First-principles data

## clean Ru(0001), C atom (bonded to 3 H and O; one of 4 alike) of intact adsorbed Hf(OMe)4, coverage 0.99 × 10¹⁴ cm⁻²
PBEsol ΔSCF on r²SCAN+rVV10 geometries results
remark: its lab check passed, but had no case like this; the hole is probably overscreened in this small cell; a charge-transfer final state, so the main line may lie higher
binding energy of the C 1s photoemission line (zero at the Fermi level, calibrated using one measured line): 286.55 eV

## aqueous cleavage of the Si-N bond of Si(SiH3)(NH2)2-NHSiH3 (a cluster model of silicon-rich nitride) by HF, 3 added explicit waters, c(etchant) = 1 mol/L, along the associative path
ωB97M-V/C-PCM//B3LYP-D4 results
remark: this method missed its lab check
ΔG (separated reactants → TS5, H transfer, T = 25 °C): -0.7 kJ mol⁻¹
free energy of intermediate 5 (adduct) at 25 °C with respect to the separated reactants: -10.3 kJ mol⁻¹
Gibbs free energy of the product complex relative to the separated reactants at 25 °C: -66.5 kJ mol⁻¹

## the gas-phase dissociative electron attachment e⁻ + SiH3(NCO) → SiH2(NCO)⁻ + H
CCSD(T)//ωB97X-D3(BJ) results
remark: not checked against measurements
thermochemical threshold at 0 K: 2.00 eV

## 180° domain boundary on (10-10) in wurtzite Al0.796B0.204N, inversion domain boundary of zigzag IDB* type, one randomly generated alloy arrangement with 216 sites
PBEsol on r²SCAN+rVV10 geometries results
remark: not checked against measurements; the path didn't fully converge
average domain wall migration barrier per unit area for a one-step advance of a flat wall: 419 mJ/m²

## wurtzite Al0.67Sc0.33N with Ga on 25% of the cation sites, stress-free, one quasi-random Al20Sc16Ga12N48 cell, uniform polarization reversal through the layered hexagonal structure
DFT (PBEsol) results
remark: not checked against measurements
barrier height for polarization switching: 106.2 meV per formula unit
total energy change on polarization reversal with the dopant configuration frozen: 0.4 meV per formula unit

## the Σ77 (8-23)[11-2] symmetric tilt grain boundary in CsCl-type NiAl
RPBE results
remark: not checked against measurements
grain-boundary energy, γ_GB: 1.076 J/m^2

## scandium-doped wurtzite AlN (16.7% of cation sites), Al40Sc8N48 SQS (one configuration), (0001) film strained biaxially by +1%, homogeneous +P to -P or reverse switching through the layered hexagonal structure
DFT-LDA results
remark: not checked against measurements
barrier height for polarization switching: 217.7 meV per formula unit
total energy change on polarization reversal with the dopant configuration frozen: 0.8 meV per formula unit

## cubic Y2O3, oxygen divacancy (Va(O)–Va(O)), energetically preferred configuration in each charge state
r2SCAN meta-GGA results
remark: a doubtful electronic state; not checked against measurements
P_min (q = 0), lowest principal value of the elastic dipole tensor P_ij (P > 0 for expansion): 0.8 eV
middle principal value of the elastic dipole tensor P_ij at q = 0 (positive = expands the crystal): 2.4 eV
maximum eigenvalue of the elastic dipole tensor P_ij for q = 0 (positive = expansive): 3.1 eV

## the aqueous cleavage of the Si-O bond of Si(CH3)3-OSi(OH)3 (a cluster model of a silylated oxide or low-k film) by water (helped by HF), 3 further explicit waters, etchant at 1 mol/L, direct path with no adduct
LC-ωPBE-D3(BJ)/SMD//B3LYP-D4 results
remark: this method missed its lab check
reactant-complex free energy at 25 °C, referenced to the free reactants: 24.2 kJ mol⁻¹
Gibbs energy of the transition state relative to the separated reactants (Si-O forms, Si-O breaks and H transfer, 25 °C): 108.1 kJ/mol
Gibbs free energy of the product complex relative to the separated reactants at 25 °C: 42.7 kJ mol⁻¹

## clean Mo(110), surface Mo atom (bonded to 10 Mo, and to Cl of the adsorbate; level with the adsorbate-free surface's top heavy atom; one of 3 alike) beside adsorbed atomic Cl, coverage 0.89 × 10¹⁴ cm⁻²
r²SCAN on r²SCAN+rVV10 geometries results
ground-state Bader charge of Mo: 0.11 e
final-state Bader charge of Mo, including the core-hole charge: -0.31 e

## aqueous-phase rupture of the In–O linkage in In(OH)2(H2O)-OIn(OH)2(H2O), a cluster mimicking In2O3, by HF2⁻ in the presence of NH4⁺, explicit solvation by 3 extra waters, 1 molar etchant in preassociated form, bond from metal to entering group formed first
ωB97M-V/SMD//B3LYP-D4 results
remark: this method missed its lab check; no saddle was found, so a constrained structure stands in for it; in ωB97M-V/SMD it lies below a neighboring minimum, so is no barrier from that side; includes the metal's uptake of water; the metal may hold too few waters; forms with a further bridge, which can be much lower, were left out
free energy of the second transition state (In–O bond breaking) relative to the isolated reactants at 25 °C: -38.3 kJ mol⁻¹

## the gas-phase reaction WCl5 + cyclo[NHSiH2NHSiH2] → W(NHSiH2NHSiH2Cl)Cl4, second reactant: a molecular model of a silazane ring of two Si; surface modeled: silicon nitride
ωB97X-D3(BJ) results
remark: a structure keeps a stray imaginary mode
d(Si–N) of the reacting bond in the second reactant: 1.73 Å
MBO of the reacting Si–N bond in reactant 2: 1.05
q(Si) (Hirshfeld, reacting atom of reactant 2): 0.42 e

## SiO2 on Si(110), interstitial H (charge -1; 0.1 Å into the Si from the interface; nearest its centre are H at 0.0 Å, Si at 1.5 Å and O at 2.3 Å) in a stack
PBEsol on HSE06 geometries results
remark: atoms' shifts narrowly missed their lab check; one small model of the interface
initial-state shift in the 2p binding energy of one silicon atom caused by the defect centered 1.5 Å away: -0.86 eV
initial-state shift in the 1s binding energy of one oxygen atom caused by the defect centered 2.3 Å away: -1.09 eV
initial-state shift in the 2p binding energy of one silicon atom caused by the defect centered 2.6 Å away: -0.83 eV
initial-state shift in the 1s binding energy of one oxygen atom caused by the defect centered 2.6 Å away: -0.31 eV
initial-state shift in the 2p binding energy of one silicon atom caused by the defect centered 2.9 Å away: -0.40 eV
defect-induced Si 2p BE shift without final-state effects (one atom 3.1 Å from the defect center, lower signed value of the 2 site types there): -0.44 eV

## CuAu-ordered Ga0.5Al0.5As, Y substitutional on Al (Y(Al)), chemically ordered alloy, growth conditions giving the lowest formation energy, Δμ(Y) = -3.64 eV, Δμ(Al) = -1.25 eV with respect to elemental Y and Al
r²SCAN with HSE06 band edges results
remark: the defect may not keep this charge in a larger cell; not checked against measurements
defect formation energy at the valence band maximum (q = -1): 4.68 eV

## tetragonal CuAl2 [I4/mcm], Ti-O pair (Ti on Al's site and interstitial O), θ phase structure, 96-site supercell, 3.96 Å apart, sharing no host neighbours, O beside 4 Al
r2SCAN meta-GGA results
nearest O–Al separation: 1.89 Å

## amorphous InGaZnO4 of low density (5.53 g/cm³), H atom (neighbours In at 1.72 Å (which has 4 O); nearest O at 2.66 and 2.71 Å) at interstitial H (charge -1; as H on metal; nearest metals In at 1.7 Å, Ga at 2.9 Å, In at 2.9 Å, Ga at 3.4 Å and Ga at 3.5 Å)
LAK on r²SCAN geometries results
remark: such values missed their lab check, which had only other elements; a learned potential made the glass; usually not the lowest form at this charge; includes a lasting rearrangement of the glass
²H quadrupole coupling constant C_Q: 0.065 MHz
asymmetry η_Q of the quadrupole coupling tensor: 0.02